Simulation summary

Compound & Symmetry & Case & Method & Result \\
\hline
cubic barium stannate & - & T/K = 300 & r2SCAN & cubic anharmonicity of the forces at classical thermal amplitudes as a percentage of the harmonic term 15; four-phonon scattering as a percentage of all scattering of heat-carrying phonons 12; wave-like tunneling share of κL in percent 3 \\
T′-neodymium cuprate & - & T/K = 300 & r2SCAN & cubic anharmonicity of the forces at classical thermal amplitudes as a percentage of the harmonic term 16; four-phonon scattering as a percentage of all scattering of heat-carrying phonons 8; wave-like tunneling share of κL in percent 5 \\
GeIrS & P21/c & at 300 K & r2SCAN & cubic anharmonicity of the forces at classical thermal amplitudes as a percentage of the harmonic term 13; four-phonon scattering as a percentage of all scattering of heat-carrying phonons 2; wave-like tunneling share of κL in percent 0.00 \\
LuCuO2 & P6_3/mmc, no. 194 & T/K = 300 & r2SCAN & cubic anharmonicity of the forces at classical thermal amplitudes as a percentage of the harmonic term 19; four-phonon scattering as a percentage of all scattering of heat-carrying phonons 11; wave-like tunneling share of κL in percent 1 \\
spherocobaltite (cobalt carbonate) & - & T/K = 600 & r2SCAN+U & cubic anharmonicity of the forces at classical thermal amplitudes as a percentage of the harmonic term 17; four-phonon scattering as a percentage of all scattering of heat-carrying phonons 14; wave-like tunneling share of κL in percent 9 \\
tellurium trioxide (TeO3) & C2/m, no. 12 & T/K = 600 & r2SCAN+rVV10 & cubic anharmonicity of the forces at classical thermal amplitudes as a percentage of the harmonic term 16; four-phonon scattering as a percentage of all scattering of heat-carrying phonons 10; wave-like tunneling share of κL in percent 2 \\
tetragonal lanthanum oxyfluoride & - & T/K = 300 & r2SCAN & cubic anharmonicity of the forces at classical thermal amplitudes as a percentage of the harmonic term 14; four-phonon scattering as a percentage of all scattering of heat-carrying phonons 7; wave-like tunneling share of κL in percent 3 \\
indium monosulfide (InS) & C2/m, no. 12 & T/K = 300 & r2SCAN+rVV10 & cubic anharmonicity of the forces at classical thermal amplitudes as a percentage of the harmonic term 18; four-phonon scattering as a percentage of all scattering of heat-carrying phonons 11; wave-like tunneling share of κL in percent 1 \\
orthorhombic samarium fluoride & - & T/K = 300 & r2SCAN & cubic anharmonicity of the forces at classical thermal amplitudes as a percentage of the harmonic term 16; four-phonon scattering as a percentage of all scattering of heat-carrying phonons 4; wave-like tunneling share of κL in percent 8 \\
Ba2YSe3 & C2/m & at 300 K & r2SCAN+rVV10 & cubic anharmonicity of the forces at classical thermal amplitudes as a percentage of the harmonic term 18; four-phonon scattering as a percentage of all scattering of heat-carrying phonons 7; wave-like tunneling share of κL in percent 3 \\
La3SbN2 & Pmmn, no. 59 & T/K = 600 & r2SCAN & cubic anharmonicity of the forces at classical thermal amplitudes as a percentage of the harmonic term 22; four-phonon scattering as a percentage of all scattering of heat-carrying phonons 14; wave-like tunneling share of κL in percent 15 \\
Ca6SeS5 & C2/m & at 600 K & r2SCAN & cubic anharmonicity of the forces at classical thermal amplitudes as a percentage of the harmonic term 25; four-phonon scattering as a percentage of all scattering of heat-carrying phonons 15 \\
Sr2YFeO5 & Cmc2_1, no. 36 & T/K = 600 & r2SCAN+U & cubic anharmonicity of the forces at classical thermal amplitudes as a percentage of the harmonic term 24; four-phonon scattering as a percentage of all scattering of heat-carrying phonons 15; wave-like tunneling share of κL in percent 26 \\
hexagonal FeInO3 & - & T/K = 600 & r2SCAN+U & cubic anharmonicity of the forces at classical thermal amplitudes as a percentage of the harmonic term 22; four-phonon scattering as a percentage of all scattering of heat-carrying phonons 7; wave-like tunneling share of κL in percent 5 \\
Ga2GeTe & I-42d & at 300 K & r2SCAN+rVV10 & cubic anharmonicity of the forces at classical thermal amplitudes as a percentage of the harmonic term 18; four-phonon scattering as a percentage of all scattering of heat-carrying phonons 11; wave-like tunneling share of κL in percent 1 \\
Ba3Sc2WO9 & P-3m1, no. 164 & T/K = 300 & r2SCAN & cubic anharmonicity of the forces at classical thermal amplitudes as a percentage of the harmonic term 14; four-phonon scattering as a percentage of all scattering of heat-carrying phonons 9; wave-like tunneling share of κL in percent 11 \\
Bi2OSe2 & Cmc21 & at 300 K & r2SCAN+rVV10 & cubic anharmonicity of the forces at classical thermal amplitudes as a percentage of the harmonic term 19; four-phonon scattering as a percentage of all scattering of heat-carrying phonons 11; wave-like tunneling share of κL in percent 21 \\
Mg6SnO8 & Fm-3m & at 600 K & r2SCAN & cubic anharmonicity of the forces at classical thermal amplitudes as a percentage of the harmonic term 20; four-phonon scattering as a percentage of all scattering of heat-carrying phonons 9; wave-like tunneling share of κL in percent 15 \\
Ag2FeAlO4 & P-3m1 & at 300 K & r2SCAN+U & cubic anharmonicity of the forces at classical thermal amplitudes as a percentage of the harmonic term 16; four-phonon scattering as a percentage of all scattering of heat-carrying phonons 13; wave-like tunneling share of κL in percent 1 \\
tugtupite (Na4BeAlSi4O12Cl) & - & T/K = 600 & r2SCAN & cubic anharmonicity of the forces at classical thermal amplitudes as a percentage of the harmonic term 21; four-phonon scattering as a percentage of all scattering of heat-carrying phonons 22; wave-like tunneling share of κL in percent 37 \\
FeV(PO4)2F2 & P-1, no. 2 & T/K = 300 & r2SCAN+U & cubic anharmonicity of the forces at classical thermal amplitudes as a percentage of the harmonic term 14; four-phonon scattering as a percentage of all scattering of heat-carrying phonons 10; wave-like tunneling share of κL in percent 7 \\
Fe6Ge5 & C2/m, no. 12 & T/K = 600 & r2SCAN & cubic anharmonicity of the forces at classical thermal amplitudes as a percentage of the harmonic term 26; four-phonon scattering as a percentage of all scattering of heat-carrying phonons 11; wave-like tunneling share of κL in percent 41 \\
MoAl5 & P6_322, no. 182 & T/K = 300 & r2SCAN & cubic anharmonicity of the forces at classical thermal amplitudes as a percentage of the harmonic term 14; four-phonon scattering as a percentage of all scattering of heat-carrying phonons 5; wave-like tunneling share of κL in percent 3 \\
Bi12GeO20 & I23, no. 197 & T/K = 300 & r2SCAN & cubic anharmonicity of the forces at classical thermal amplitudes as a percentage of the harmonic term 16; four-phonon scattering as a percentage of all scattering of heat-carrying phonons 24; wave-like tunneling share of κL in percent 54 \\